product state of O-H* + RuCp2 → O-Ru(C$_5$H$_5$)* + CpH on amorphous HfO$_2$ with 6.7 OH per nm², H2 adsorbed, 1.19 nm² surface unit cell, gas-phase pressure of 10 Pa by transition-state theory on ωB97M-V//r2SCAN+rVV10 (remark: not checked against measurements; one patch of a glass that a learned potential made; the reference surface relaxed to a lower form) -> log10 of the equilibrium fractional coverage by the intact molecule, ignoring reactions (250 °C) -8.6
hydroxylated ($\bar{1}$11) surface of monoclinic ZrO$_2$, with 4.5 bridging OH groups per nm², MoCl5 adsorbed on a full inhibitor layer of trimethoxy(propyl)silane (bound by Si(nPr)(OMe)3 + H* → SiC5H13O2* + CH4O; 2.3 per nm²), less one molecule per cell,, 1.33 nm² surface unit cell, gas-phase pressure of 10 Pa by transition-state theory on r2SCAN+rVV10 (remark: not checked against measurements; with estimated vibrations) -> log10 of the equilibrium fractional coverage by the intact molecule, ignoring reactions (400 °C) -2.5
clean W(110), MoCl5 adsorbed on a full inhibitor layer of benzoic acid (bound by PhCOOH → C7H5O2* + ½ H2; 2.0 per nm²), 1.48 nm² surface unit cell, gas-phase pressure of 10 Pa by transition-state theory on r2SCAN+rVV10 (remark: not checked against measurements; the inhibitors move aside, over an unknown barrier; with estimated vibrations) -> log10 of the equilibrium fractional coverage by the intact molecule, ignoring reactions (400 °C) -0.5
pristine TiN(100), tricarbonyl(trimethylenemethane)ruthenium adsorbed on a full inhibitor layer of butylsilane (bound by SiH3(nBu) → SiC4H11* + ½ H2; 5.6 per nm²), 1.78 nm² surface unit cell, gas-phase pressure of 10 Pa by transition-state theory on rev-vdW-DF2//r2SCAN+rVV10 (remark: not checked against measurements; its electronic state is in doubt; with estimated vibrations) -> log10 of the equilibrium fractional coverage by the intact molecule, ignoring reactions (250 °C) -12.0
clean Ru(10$\bar{1}$0), RuO4 adsorbed, 0.92 nm² surface unit cell, gas-phase pressure of 10 Pa by transition-state theory on rev-vdW-DF2//r2SCAN+rVV10 (remark: this method missed its lab check on desorption; a bond of the adsorbed molecule is much longer than in the gas; its electronic state is in doubt; r2SCAN+rVV10's magnetism here may be an artefact) -> log10 of the equilibrium fractional coverage by the intact molecule, ignoring reactions (250 °C) 0.0
OH-terminated a-MoO$_3$ (4.1 OH/nm²) as a model for molybdenum native oxide, MoCl5 adsorbed on a full inhibitor layer of butylphosphonic acid (bound by BuPO3H2 + OH* → PC4H10O3* + H2O; 3.4 per nm²), 1.46 nm² surface unit cell, gas-phase pressure of 10 Pa by transition-state theory on r2SCAN+rVV10 (remark: not checked against measurements; one patch of a glass that a learned potential made; with estimated vibrations) -> log10 of the equilibrium fractional coverage by the intact molecule, ignoring reactions (400 °C) -5.6
amorphous SiO2 with 4.1 OH per nm², carrying the product of O-H* + CoCp2 → O-Co(C5H5)* + CpH, H2 adsorbed, 1.45 nm² cell, gas at 10 Pa by transition-state theory on HSE06-D3(BJ)//r2SCAN+rVV10 (remark: not checked against measurements; one patch of a glass that a learned potential made; the precursor's own reaction is doubtful; the slab has a lower form) -> log10 of the equilibrium fractional coverage by the intact molecule, ignoring reactions (250 °C) -11.6
native oxide of tungsten, modeled as amorphous WO$_3$ with 4.1 OH per nm², MoO2Cl2 adsorbed on a full inhibitor layer of 3-hexyne (bound by hexyne + H* → C6H11*; 2.7 per nm²), 1.46 nm² surface unit cell, gas-phase pressure of 10 Pa by transition-state theory on rev-vdW-DF2//r2SCAN+rVV10 (remark: not checked against measurements; one patch of a glass that a learned potential made; with estimated vibrations) -> log10 of the equilibrium fractional coverage by the intact molecule, ignoring reactions (400 °C) -10.0
4H-SiC(0001) with 1 ML of OH (one atop each surface Si), tricarbonyl(2,3-dimethylbutadiene)ruthenium adsorbed, 0.98 nm² surface unit cell, gas-phase pressure of 10 Pa by transition-state theory on optB88-vdW//r2SCAN+rVV10 (remark: not checked against measurements; on the hexagonally stacked one of this polytype's two terraces) -> log10 of the equilibrium fractional coverage by the intact molecule, ignoring reactions (250 °C) -7.7
clean Pt(111), H2 adsorbed on a full inhibitor layer of pyridine (bound by pyridine → C5H4N* + ½ H2; 4.2 per nm²), 1.67 nm² surface unit cell, gas-phase pressure of 10 Pa by transition-state theory on rev-vdW-DF2//r2SCAN+rVV10 (remark: r2SCAN+rVV10 missed its lab check on layers' densities and losses) -> log10 of the equilibrium fractional coverage by the intact molecule, ignoring reactions (250 °C) -7.8
clean Cu(111), tris(dimethylamino)silane adsorbed on a full inhibitor layer of aniline (bound by aniline → C6H6N* + ½ H2; 5.4 per nm²), less one molecule per cell,, 1.48 nm² surface unit cell, gas-phase pressure of 10 Pa by transition-state theory on r2SCAN+rVV10 (remark: not checked against measurements; with estimated vibrations) -> log10 of the equilibrium fractional coverage by the intact molecule, ignoring reactions (250 °C) -9.8
amorphous Si3N4 with 4.3 NH2 and 4.3 NH per nm², bis(ethylcyclopentadienyl)ruthenium adsorbed on a full inhibitor layer of 1,2-ethanedithiol (bound by ethanedithiol + NH2* → C2H5S2* + NH3; 3.4 per nm²), less one molecule per cell,, 1.16 nm² cell, gas at 10 Pa by transition-state theory on optB88-vdW//r2SCAN+rVV10 (remark: not checked against measurements; one patch of a glass that a learned potential made; the reference layer relaxed to a lower form; the slab has a lower form; with estimated vibrations) -> log10 of the equilibrium fractional coverage by the intact molecule, ignoring reactions (250 °C) -4.6
clean distorted cubic-phase TaN(100), MoCl5 adsorbed, 1.54 nm² surface unit cell, gas-phase pressure of 10 Pa by transition-state theory on r2SCAN+rVV10 (remark: not checked against measurements; a structure isn't fully relaxed; includes a rearrangement of the surface; the ideal slab's distortion is peculiar to this cell) -> log10 of the equilibrium fractional coverage by the intact molecule, ignoring reactions (250 °C) 0.0
amorphous Al$_2$O$_3$ with 7.2×10¹⁴ OH/cm², H2 adsorbed on a full inhibitor layer of butanoic acid (bound by nPrCOOH + OH* → C4H7O2* + H2O; 4.5 per nm²), 1.11 nm² surface unit cell, gas-phase pressure of 10 Pa by transition-state theory on rev-vdW-DF2//r2SCAN+rVV10 (remark: r2SCAN+rVV10 missed its lab check on layers' densities and losses; one patch of a glass that a learned potential made; the reference surface relaxed to a lower form; the slab has a lower form) -> log10 of the equilibrium fractional coverage by the intact molecule, ignoring reactions (250 °C) -8.6
clean C54-TiSi$_2$(001) surface, H2O adsorbed on a full inhibitor layer of pyridine (bound by pyridine → C5H4N* + H*; 3.8 per nm²), 1.57 nm² surface unit cell, gas-phase pressure of 10 Pa by transition-state theory on r2SCAN+rVV10 (remark: this method missed its lab check on layers' densities and losses; the slab has a lower form) -> log10 of the equilibrium fractional coverage by the intact molecule, ignoring reactions (250 °C) -8.3
Ru(0001) surface covered by disordered RuO$_2$ with 3.8 OH/nm² (Ru native-oxide model), tricarbonyl(trimethylenemethane)ruthenium adsorbed on a full inhibitor layer of 3-hexyne (bound by hexyne → C6H10*; 0.6 per nm²), 1.57 nm² surface unit cell, gas-phase pressure of 10 Pa by transition-state theory on optB88-vdW//r2SCAN+rVV10 (remark: not checked against measurements; its electronic state is in doubt; one patch of a glass that a learned potential made; with estimated vibrations) -> log10 of the equilibrium fractional coverage by the intact molecule, ignoring reactions (250 °C) -4.2